Computed values

Formula; Symmetry; System; Theory; Remark; Result
gas-phase conversion of AlH(CH₃)F to AlHF₂ via protonolysis by HF with release of CH₄; -; -; ωB97X-D3(BJ); -; "r_Al–F (new bond in product 1) 1.65 angstrom; Mayer's bond order for the new aluminum-fluorine bond in the first-listed product 1.11; q_Al (Hirshfeld, product 1) 0.72 e; length of the newly formed H–C bond in the second product 1.10 angstrom; Mayer bond index for the H-C bond formed in the second product 1.00"
the reaction Si3H8* → SiH3SiHSiH3* + H* on Mo/Si-terminated tetragonal MoSi2(110); -; -; rev-vdW-DF2; "this method missed its lab check; it probably has a faster way to split"; ETS − E(gas-phase reactant) -2.98 eV
bare monoclinic HfO₂(1̄11); -; reaction SiH(NMe2)3 → SiH(NMe2)2* + NMe2* (dissociative adsorption), slab model with a 1.31 nm² lateral cell; r²SCAN+rVV10; -; "product-state bond length of the newly formed Si–O bond 1.63 angstrom; product-state bond length of the newly formed N–Hf bond 2.10 angstrom"
bare amorphous Al2O3; -; one impact of a neutral 25 eV H atom, incident along the normal, on a line that passes 0.79 Å from O 0.6 Å below the top and 0.88 Å from Al 1.2 Å below the top, slab at 0 K, at the moment of the greatest force on the projectile; r²SCAN+rVV10 on r²SCAN geometries; "not checked against measurements; one trajectory, not a mean; a learned potential made the glass"; potential energy referenced to the undisturbed surface and a distant projectile 11.34 eV
bare Rh(111) substrate; -; ordered monolayer of the carboxylic acid C8H8O2 (R-COOH → RCOO* + ½ H2, R = benzyl); BEEF-vdW on rev-vdW-DF2 geometries; "not checked against measurements; a small difference, which magnifies errors"; "differential reaction energy per molecule from 3.22 to 4.02 molecules/nm² (negative = favorable) -0.5 eV; differential reaction energy per molecule from 4.02 to 4.60 molecules/nm² (negative = favorable) 1.0 eV"
β-Si₃N₄(0001) surface terminated with 6.0 NH₂ and 6.0 NH per nm²; -; band of the symmetric N-H stretch of hydrogen-bonded NH2 bonded to Hf and Si (one mode per cell) at the reacting site after the step N-HfCl3* + N2H4 → N-HfCl2(NHNH2)* + HCl (earlier: HfCl4 binds at N-H and loses Cl as HCl), computational cell 1.5 nm² in area; r²SCAN+rVV10; "not checked against measurements; the product may have lower forms"; IR intensity per cell with the field normal to the surface 11 km/mol
monoclinic ZrO₂; #14; Ga substituting for Zr paired with N substituting for O, +1 charge state, spin-1/2, at the O site with 3 Zr neighbors at an average distance of 2.09 Å, near-C1 symmetry; r²SCAN on HSE06 geometries; this charge is never the stable one; "total net spin on gallium atoms -0.01 electrons; total net spin on nitrogen atoms 0.77 electrons; total net spin on oxygen atoms 0.23 electrons; total net spin on zirconium atoms 0.00 electrons"
an O vacancy with added F near the interface of amorphous ZrO2 on amorphous Al2O3; -; 0.9 Å into the amorphous Al2O3 from interface 1; HSE06; one site in one model; "spin-only total magnetic moment of the supercell, charge state +1 0.00 μ_B; closest-neighbor bond length of the F atom, to Al, charge state +1 1.753 angstrom; q_IAO(F), charge state +1 -0.53 e"